Calculated properties

According to harmonic transition-state theory on optB88-vdW//rev-vdW-DF2, the surface reaction BO(ads) → B(ads) + O(ads) on Mo(111) (remark: the same calculation in rev-vdW-DF2 missed its lab check on barriers) has a log10 kf(200 °C) in s⁻¹ of 3.0, a log10 kf(300 °C) in s⁻¹ of 4.7, a log10 kf(400 °C) in s⁻¹ of 5.8 and a log₁₀(k_−1/s⁻¹), reverse step, per site with θ = 1 for each reacting adsorbate, T = 300 °C of 7.5.
According to GGA-PBEsol, Ba-doped anatase TiO2 with 1 Ba substituting for Ti and 1 oxygen vacancy per 8 formula units (most stable configuration found, fully relaxed cell, P1 symmetry, ideal anatase axes with a ≤ b) (remark: not checked against measurements; the anatase cell is probably only metastable; the anatase cell is partly reconstructed; an anion lies between two sites, so this means little; functionals give different space groups; the cell is polar, so this may be a frozen ferroelectric's response; includes local shifts around the defects) has a P_ion (formal charges) of 43.1 μC cm⁻².
At the r2SCAN-D4//ωB97X-D3(BJ) level, the gas-phase dissociative electron attachment e⁻ + nPrNH2 → NH2CH2CH2⁻ + CH3 (parent molecule: propylamine) (remark: not checked against measurements) shows a thermochemical onset at 0 K of 3.32 eV.
At the PBEsol ΔSCF on r2SCAN+rVV10 geometries level, a surface Mg atom (bonded to 5 O, and to N of the adsorbate; 1.1 Å below the adsorbate-free surface's top heavy atom; one of 3 alike) beside the adsorbed product of the step OH* + aniline → NHPh* + H2O on MgO with a hydroxylated (111) face carrying bridging OH at an areal density of 13.1 nm⁻² (surface concentration Γ = 1.09 nm⁻²) (remark: its calibration, in a metal, may not carry over; the product may have lower forms) shows a Mg 2p3/2 binding energy (referenced to the vacuum level of the adsorbate-free surface, calibrated to one measured line) of 51.45 eV.
At the RPBE ΔSCF on r2SCAN+rVV10 geometries level, a Cl atom (bonded to Mo, and to Ni of the surface) of intact adsorbed MoCl5 on clean NiSi(010) slab (Miller indices referred to the Pnma cell with b shortest) (surface concentration Γ = 0.89 nm⁻²) (remark: its lab check passed, but had no case like this; the thin slab distorts; the surface is metastable, as it has a lower form; partly dissociated, with a bond stretched by over 18%; at best metastable, as a reacted form is lower) shows a Cl 2p3/2 BE (vs. EF, one-point calibration to experiment) of 198.42 eV.
At the HSE06-D3//r2SCAN+rVV10 level, Si(nPr)(OMe)3 adsorbed on amorphous SiO2 with 4.1 F per nm² (intact molecule, surface coverage 0.69 nm^-2) (remark: not checked against measurements; one small patch, and a learned potential made the glass; the surface is metastable, as it has a lower form) shows an E_ads (negative for stable adsorption) of -0.90 eV.
According to harmonic transition-state theory on rev-vdW-DF2, the reaction CH3CCHCCH2* → CH3CCHCCH* + H* on Al/Ir-terminated IrAl(110) (remark: this method missed its lab check on barriers) has a log10 kf(200 °C) in s⁻¹ of 9.0, a log10 kf(300 °C) in s⁻¹ of 9.7, a log10 kf(400 °C) in s⁻¹ of 10.2 and a log₁₀(k_−1/s⁻¹), reverse step, per site with θ = 1 for each reacting adsorbate, T = 300 °C of 4.6.
At the transition-state theory on rev-vdW-DF2//r2SCAN+rVV10 (no better than guessing on published processes) level, the initial uptake of tetrakis(dimethylamido)hafnium after the inhibitor trimethoxy(propyl)silane (100 Pa; a layer with a one-molecule gap in each cell wherever it stays) on W(110) (clean) vs. a-TiO2 (4.1 OH nm⁻²) (precursor gas at 10 Pa) (remark: this method missed its lab check on sticking probabilities; first steps on ideal surfaces, not a film's selectivity; one patch of a glass that a learned potential made; the limits are for a further step that takes 1 s or no time; this approach missed its lab check on selectivity; uptake on TiO2 is rough) shows a log10 uptake-rate ratio, W(110) over TiO2, at 150 °C (lower bound) of 0.0 and an orders of magnitude by which uptake on W(110) is faster than on TiO2 at 150 °C, upper limit of 3.0.
According to LAK on r2SCAN geometries, an O atom (bonded to 2 In and 1 Zn; to 2 In and 2 Zn without the defect; 3.81 Å from the defect) at an O vacancy (charge +2; the missing O was bonded to 3 In and 1 Zn; nearest metals Zn at 1.9 Å, In at 2.3 Å, In at 2.6 Å, In at 2.7 Å and In at 3.2 Å) in amorphous In-Zn oxide (In:Zn = 2:1) (remark: such values missed their lab check; a learned potential made the glass) has a C_Q (e²qQ/h) of ¹⁷O of 3.32 MHz.
At the transition-state theory on HSE06-D3(BJ)//r2SCAN+rVV10 level, the reaction O-H* + Ru(dmbd)(CO)3 → O-Ru(CO)3(dmbd·H)* (Ru(dmbd)(CO)3 = tricarbonyl(2,3-dimethylbutadiene)ruthenium) on hydroxylated ZrO2(-111) in the monoclinic phase, with 4.5 bridging OH/nm² (lateral cell area 1.33 nm², under 10 Pa of gas) (remark: r2SCAN+rVV10 missed its lab check on sticking probabilities; a higher saddle may lie on the way; a lower path may exist; with estimated vibrations) shows a log10(k/s⁻¹) from the adsorbed state at 250 °C of -3.8.
At the r²SCAN level, an O atom (bonded to 2 In and 1 Ga; 3.87 Å from the defect) at interstitial H (charge -1; as H on metal; nearest metals In at 1.9 Å, In at 2.0 Å, Ga at 2.8 Å, Ga at 3.2 Å and In at 3.4 Å) in amorphous indium gallium oxide with an atomic In:Ga ratio of 3:1 (remark: such values missed their lab check; a learned potential made the glass; usually not the lowest form at this charge) shows a C_Q (e²qQ/h) of ¹⁷O of 5.23 MHz and a η (EFG) of 0.39.
According to r2SCAN-D4/SMD//B3LYP-D4, the aqueous etch step in which HF2⁻ breaks the Si-O bond of the Sn-silicate cluster Si(OH)3-OSn(OH)3 (1 M etchant, 3 more waters treated explicitly, associative channel) (remark: this method missed its lab check; includes the metal's uptake of water; the metal may hold too few waters; forms with a further bridge, which can be much lower, were left out) has a ΔG‡ of TS4 measured from the separated reactants at 25 °C (Si–O scission and H transfer) of -35.4 kJ mol⁻¹ and a Gibbs free energy of the product complex relative to the separated reactants at 25 °C of -71.5 kJ mol⁻¹.
At the RPBE//rev-vdW-DF2 level, cyclo[CH(SiH)CHCHCHCH](ads) on NiSi2(111), Si-terminated (remark: the same calculation in rev-vdW-DF2 missed its lab check) shows a formation energy taking SiH4(g), CH4(g) and H2(g) as reference states of 6.53 eV.
According to optB88-vdW//rev-vdW-DF2, the reaction Ni(acac)* → Ni* + acac* on Al/Ni-terminated NiAl(110) (acac: acetylacetonate) (remark: the same calculation in rev-vdW-DF2 missed its lab check) has a barrier height from the adsorbed reactant to the transition state of 0.60 eV.
According to BEEF-vdW + harmonic transition-state theory on rescaled rev-vdW-DF2 geometries and vibrations, migration of the O atom deeper into Al3Ti at its Al-terminated (110) surface (initial state: most stable surface site, final state: most stable subsurface site down to 2.15 Å, moving atom: the most weakly adsorbed of 4 O per cell (5.7 nm⁻²), others remain adsorbed) (remark: not checked against measurements; metastable, as a structure with another adatom moved lies lower; the saddle leads to a state with another adatom moved) has a log₁₀ rate constant (s⁻¹) at 200 °C of 6.5, a log₁₀ rate constant (s⁻¹) at 300 °C of 7.7 and a log₁₀ rate constant (s⁻¹) at 400 °C of 8.5.
According to ωB97M-V/SMD//B3LYP-D4 with no outer waters, the aqueous conversion of [Ni(C2O4)(OH)(H2O)3]⁻ (octahedral, triplet, ligand bound by 2 carboxyl O) to [Ni(C2O4)(OH)(H2O)4]⁻ (octahedral, triplet, ligand bound by 1 carboxyl O) (balanced by liquid water; ligand, in any protonation state: oxalate) (remark: not checked against measurements) has a standard Gibbs energy change (ΔG°, 25 °C) of 38.4 kJ mol⁻¹.
At the r²SCAN level, wurtzite AlN with B on 25% of the cation sites, with the dopants filling whole columns along c (stress-free, Al36B12N48 cell, uniform polarization reversal through the layered hexagonal structure) (remark: not checked against measurements) shows a ferroelectric switching energy barrier of 470.1 meV per formula unit and an E_reversed − E_initial (dopants fixed in place) of 0.0 meV per formula unit.
At the r²SCAN level, an O atom (bonded to 2 In and 1 Zn; 3.42 Å from the defect) at interstitial H (charge +1; as a hydroxyl; nearest metals In at 2.5 Å, Zn at 2.5 Å, Zn at 2.5 Å, Ga at 2.7 Å and Ga at 3.0 Å) in amorphous In-Ga-Zn-O (In:Ga:Zn = 3:1:2) (remark: not checked against measurements; a learned potential made the glass; without the cell's charged background, about 0.2 eV higher per unit of positive charge; with the core hole its sign may differ) shows an initial-state O 1s core-level binding energy shift relative to the O average in the defect-free film of 0.10 eV and an initial-state chemical shift of the O 1s XPS binding energy from the same atom's defect-free value of 0.06 eV.
At the CCSD(T)//ωB97X-D3(BJ) level, the gas-phase dissociative ionization e⁻ + SiH2(NCMe) → SiH2 + MeCN⁺ + 2 e⁻ (NCMe: acetonitrile) (remark: not checked against measurements) shows a thermochemical onset at 0 K of 12.96 eV.
At the r2SCAN+rVV10 level, a freestanding (100)-oriented antipolar Pbca HfO2 thin film with a thickness of 6 cation layers (reference cell for hkl: 10.0 × 5.2 × 5.0 Å, adsorbate loading per face: 2 H2O per 26 Å²) (remark: the same calculation in HSE06 missed its lab check; sensitive to the arrangement of H; the k-mesh can miss a band edge) shows an ionisation energy from the bulk band edge (mean of both faces) of 7.38 eV.
At the r2SCAN+rVV10 level, the reaction Hf(CH3)2* + 2 F* → Hf vacancy + HfF2(CH3)2(g) at a top Hf atom (originally bonded to 6 F) on amorphous HfF4 (surface unit cell of 1.39 nm²) (remark: not checked against measurements; one site of one small amorphous model) shows an etch product desorption energy of 2.86 eV.
According to RPBE, a 4-atom Ir cluster on TiN(111), with a full layer of O in the places of the next N, and H on one O in three (unreacted on the surface) (remark: the same calculation in r2SCAN+rVV10 missed its lab check; a larger cell may hold a lower, longer shape; rests on an intact structure that is metastable against reacting with the surface; an idealized termination; the flat form isn't level) has an energy of the heaped or upright form less the flat-lying form of -1.12 eV.
According to LAK on r2SCAN geometries, an O atom (of a hydroxyl; neighbours Zn at 1.98 Å (which has 4 O), Zn at 2.02 Å (4 O), Zn at 2.06 Å (4 O); H at 0.970 Å; 0.97 Å from the defect) at interstitial H (charge -1; as a hydroxyl; nearest metals Zn at 2.5 Å, Zn at 2.5 Å, Zn at 2.6 Å, Zn at 2.6 Å and Zn at 3.1 Å) in amorphous gallium zinc oxide with an atomic Ga:Zn ratio of 1:5 (remark: such values missed their lab check; a learned potential made the glass; metals trap two of the electrons, and in HSE06 such forms are almost never as stable as charge +1; includes a lasting rearrangement of the glass) has a C_Q (e²qQ/h) of ¹⁷O of -7.03 MHz and a η (EFG) of 0.27.
At the r2SCAN+rVV10 level, wurtzite-structure ZnO containing 8.33 at.% lithium and 8.33 at.% gallium relative to total cations (zero stress, single Zn40Li4Ga4O48 SQS, lowest-energy unconstrained switching path found, 48 f.u. reversed) shows a cell volume per cation at the saddle point of 23.53 Å³, a c/a (TS) of 1.593 and a theoretical electronic band gap (at the transition state) of 1.23 eV.